Simulation summary

Ni14FeW (space group P4/mmm) was studied in r2SCAN meta-GGA, where its 5d orbital population per W atom (occupied states) equals 5.1, its tungsten 5d band centre (filled states only, Fermi level at zero) equals -3.82 eV, its 3d orbital population per Fe atom (occupied states) equals 6.5, its iron 3d band centre (filled states only, Fermi level at zero) equals -3.79 eV, its 3d orbital population per Ni atom (occupied states) equals 8.8 and its nickel 3d band centre (filled states only, Fermi level at zero) equals -2.30 eV.

Within r2SCAN meta-GGA, Ga2AgZr2 (space group P4/mbm) is found to have a 4d orbital population per Zr atom (occupied states) of 3.1, a zirconium 4d band centre (filled states only, Fermi level at zero) of -1.88 eV, a 4d orbital population per Ag atom (occupied states) of 9.6, a silver 4d band centre (filled states only, Fermi level at zero) of -5.35 eV, a 4s orbital population per Ga atom (occupied states) of 1.1 and a gallium 4s band centre (filled states only, Fermi level at zero) of -6.98 eV.

Within r²SCAN+rVV10, TcNaRbBr6 (space group P-31c) is found to have a 4p orbital population per Rb atom (occupied states) of 6.0, a centre of gravity of the occupied Rb 4p states with respect to the top of the valence band of -9.24 eV, a 4d orbital population per Tc atom (occupied states) of 5.3, a centre of gravity of the occupied Tc 4d states with respect to the top of the valence band of -2.55 eV, a 4p orbital population per Br atom (occupied states) of 5.4 and a centre of gravity of the occupied Br 4p states with respect to the top of the valence band of -1.43 eV.

Within r2SCAN meta-GGA, Mo2TmCsO8 (space group P-3m1) is found to have a 5p orbital population per Cs atom (occupied states) of 6.0, a centre of gravity of the occupied Cs 5p states with respect to the top of the valence band of -5.37 eV, a 5d orbital population per Tm atom (occupied states) of 1.1, a centre of gravity of the occupied Tm 5d states with respect to the top of the valence band of -2.41 eV, a 4d orbital population per Mo atom (occupied states) of 3.4 and a centre of gravity of the occupied Mo 4d states with respect to the top of the valence band of -3.20 eV.

MoNbHf (space group Amm2) was studied in r2SCAN meta-GGA, where its 5d orbital population per Hf atom (occupied states) equals 2.8, its hafnium 5d band centre (filled states only, Fermi level at zero) equals -1.43 eV, its 4d orbital population per Nb atom (occupied states) equals 4.3, its niobium 4d band centre (filled states only, Fermi level at zero) equals -1.80 eV, its 4d orbital population per Mo atom (occupied states) equals 5.3 and its molybdenum 4d band centre (filled states only, Fermi level at zero) equals -2.03 eV.

Within r²SCAN+rVV10, C2H9N4O4P (space group Cc) is found to have a 2p orbital population per O atom (occupied states) of 5.0, a centre of gravity of the occupied O 2p states with respect to the top of the valence band of -2.53 eV, a 2p orbital population per N atom (occupied states) of 4.1 and a centre of gravity of the occupied N 2p states with respect to the top of the valence band of -4.92 eV.

Within r²SCAN+rVV10, C12H18BrNO3 (space group P21) is found to have a 2p orbital population per N atom (occupied states) of 3.5, a centre of gravity of the occupied N 2p states with respect to the top of the valence band of -5.32 eV, a 4p orbital population per Br atom (occupied states) of 5.1 and a centre of gravity of the occupied Br 4p states with respect to the top of the valence band of -1.19 eV.

Within r²SCAN+rVV10, C17H17I2N2P (space group P-1) is found to have a 2p orbital population per N atom (occupied states) of 2.9, a centre of gravity of the occupied N 2p states with respect to the top of the valence band of -6.45 eV, a 5p orbital population per I atom (occupied states) of 5.2 and a centre of gravity of the occupied I 5p states with respect to the top of the valence band of -0.92 eV.